Calculated properties

Calculations on the titanium nickel germanide TiNiGe [Pnma] ((001) biaxial strain, ε_∥ = +1.5%, ε_⊥ = 0) with HISS yield a calculated E_g of 0.00 eV.